DFT results

r2SCAN+rVV10 predicts that CaSn2Te3 [P-3m1] has a linear pressure coefficient of Eg of -42.7 meV/GPa, a calculated ∂Eg/∂(ln V) of 1.90 eV, a calculated dE_g^dir/d ln V of 1.90 eV and a bulk modulus of elasticity of 44.5 GPa.
r2SCAN+U gives GaCrNbO6 [P4_2nm] a linear pressure coefficient of Eg of 5.6 meV/GPa, a calculated ∂Eg/∂(ln V) of -1.32 eV, a calculated dE_g^dir/d ln V of -1.43 eV, a logarithmic volume derivative of the magnetic moment of 0.81 and a bulk modulus of elasticity of 235 GPa.
r2SCAN+U predicts that Sr2FeF7 [P2_1/c] has a linear pressure coefficient of Eg of 11.6 meV/GPa, a calculated ∂Eg/∂(ln V) of -0.92 eV, a calculated dE_g^dir/d ln V of -0.92 eV, a logarithmic volume derivative of the magnetic moment of 0.01 and a bulk modulus of elasticity of 79.1 GPa.
r2SCAN+U predicts that FeInGaF6 [C2] has a linear pressure coefficient of Eg of 46.4 meV/GPa, a calculated ∂Eg/∂(ln V) of -1.63 eV, a calculated dE_g^dir/d ln V of -1.23 eV, a logarithmic volume derivative of the magnetic moment of 0.00 and a bulk modulus of elasticity of 35.0 GPa.
r2SCAN gives YAgMo2O8 [P-1] a linear pressure coefficient of Eg of -126 meV/GPa, a calculated ∂Eg/∂(ln V) of 7.27 eV, a calculated dE_g^dir/d ln V of 6.75 eV and a bulk modulus of elasticity of 57.5 GPa.
r2SCAN predicts that Ti2Mn2RhIrGe2 [P-4m2] has a linear pressure coefficient of Eg of 4.1 meV/GPa, a calculated ∂Eg/∂(ln V) of -0.95 eV, a calculated dE_g^dir/d ln V of -0.89 eV and a bulk modulus of elasticity of 231 GPa.
r2SCAN+rVV10 predicts that TiTeSe4 [C2/m] has a linear pressure coefficient of Eg of -104 meV/GPa, a calculated ∂Eg/∂(ln V) of 2.70 eV, a calculated dE_g^dir/d ln V of 2.59 eV and a bulk modulus of elasticity of 26.0 GPa.
r2SCAN+U gives MgCo3P8O24 [C2] a linear pressure coefficient of Eg of -21.7 meV/GPa, a calculated ∂Eg/∂(ln V) of 1.47 eV, a calculated dE_g^dir/d ln V of 1.51 eV, a logarithmic volume derivative of the magnetic moment of 0.00 and a bulk modulus of elasticity of 67.8 GPa.
r2SCAN gives Ba3H2As4O14 [C2/c] a linear pressure coefficient of Eg of 56.9 meV/GPa, a calculated ∂Eg/∂(ln V) of -2.42 eV, a calculated dE_g^dir/d ln V of -2.33 eV and a bulk modulus of elasticity of 42.5 GPa.
r2SCAN predicts that Ca3C3S [Cm] has a linear pressure coefficient of Eg of -43.4 meV/GPa, a calculated ∂Eg/∂(ln V) of 2.41 eV, a calculated dE_g^dir/d ln V of 2.02 eV and a bulk modulus of elasticity of 55.5 GPa.
r2SCAN+rVV10 predicts that C14H20N2NaO2P [Cc] has a linear pressure coefficient of Eg of -61.8 meV/GPa, a calculated ∂Eg/∂(ln V) of 0.64 eV, a calculated dE_g^dir/d ln V of 0.53 eV and a bulk modulus of elasticity of 10.3 GPa.
r2SCAN+U gives SnVSbO6 [P4_2nm] a linear pressure coefficient of Eg of 21.2 meV/GPa, a calculated ∂Eg/∂(ln V) of -4.53 eV, a calculated dE_g^dir/d ln V of -4.53 eV, a logarithmic volume derivative of the magnetic moment of 0.14 and a bulk modulus of elasticity of 214 GPa.
r2SCAN+rVV10 gives K4CuAgSb2 [C2/m] a linear pressure coefficient of Eg of -3.1 meV/GPa, a calculated ∂Eg/∂(ln V) of 0.06 eV, a calculated dE_g^dir/d ln V of 0.34 eV and a bulk modulus of elasticity of 20.8 GPa.
r2SCAN predicts that Cu3(TeO3)Cl3 [P-1] has a linear pressure coefficient of Eg of 35.4 meV/GPa, a calculated ∂Eg/∂(ln V) of -1.12 eV, a calculated dE_g^dir/d ln V of -1.09 eV, a logarithmic volume derivative of the magnetic moment of 0.07 and a bulk modulus of elasticity of 31.7 GPa.
r2SCAN+U predicts that Ca2YMoO6 [C2/m] has a linear pressure coefficient of Eg of -8.2 meV/GPa, a calculated ∂Eg/∂(ln V) of 1.22 eV, a calculated dE_g^dir/d ln V of 1.05 eV, a logarithmic volume derivative of the magnetic moment of 0.36 and a bulk modulus of elasticity of 149 GPa.
r2SCAN+rVV10 predicts that C2H8Cl3CuN [C2/c] has a linear pressure coefficient of Eg of -1.4 meV/GPa, a calculated ∂Eg/∂(ln V) of 0.02 eV, a calculated dE_g^dir/d ln V of 0.04 eV, a logarithmic volume derivative of the magnetic moment of 0.02 and a bulk modulus of elasticity of 14.3 GPa.
r2SCAN predicts that CsBrO3 [R3m] has a linear pressure coefficient of Eg of -124 meV/GPa, a calculated ∂Eg/∂(ln V) of 2.40 eV, a calculated dE_g^dir/d ln V of 2.40 eV and a bulk modulus of elasticity of 19.3 GPa.
r2SCAN+rVV10 gives Hg4CdAs2I4 [P2_1] a linear pressure coefficient of Eg of 120 meV/GPa, a calculated ∂Eg/∂(ln V) of -3.24 eV, a calculated dE_g^dir/d ln V of -3.24 eV and a bulk modulus of elasticity of 27.1 GPa.
r2SCAN gives Ca3BN3 [P4/mmm] a linear pressure coefficient of Eg of 2.0 meV/GPa, a calculated ∂Eg/∂(ln V) of -0.18 eV, a calculated dE_g^dir/d ln V of -0.22 eV and a bulk modulus of elasticity of 87.6 GPa.
r2SCAN+U gives FeGaTeO6 [P-31c] a linear pressure coefficient of Eg of 20.4 meV/GPa, a calculated ∂Eg/∂(ln V) of -3.76 eV, a calculated dE_g^dir/d ln V of -3.76 eV, a logarithmic volume derivative of the magnetic moment of 0.00 and a bulk modulus of elasticity of 184 GPa.
r2SCAN+rVV10 gives C10H10K2O8S2 [P2_1/c] a linear pressure coefficient of Eg of -87.7 meV/GPa, a calculated ∂Eg/∂(ln V) of 1.56 eV, a calculated dE_g^dir/d ln V of 1.56 eV and a bulk modulus of elasticity of 17.8 GPa.
r2SCAN+rVV10 predicts that Ga(NH3)F3 [Aem2] has a linear pressure coefficient of Eg of 54.5 meV/GPa, a calculated ∂Eg/∂(ln V) of -2.92 eV, a calculated dE_g^dir/d ln V of -2.56 eV and a bulk modulus of elasticity of 53.7 GPa.
r2SCAN predicts that InGaWO6 [P-31c] has a linear pressure coefficient of Eg of 15.2 meV/GPa, a calculated ∂Eg/∂(ln V) of -2.69 eV, a calculated dE_g^dir/d ln V of -2.18 eV and a bulk modulus of elasticity of 177 GPa.
r2SCAN+U predicts that MnVF4 [P2_1/c] has a linear pressure coefficient of Eg of 4.4 meV/GPa, a calculated ∂Eg/∂(ln V) of -0.43 eV, a calculated dE_g^dir/d ln V of -0.58 eV, a logarithmic volume derivative of the magnetic moment of 0.07 and a bulk modulus of elasticity of 98.0 GPa.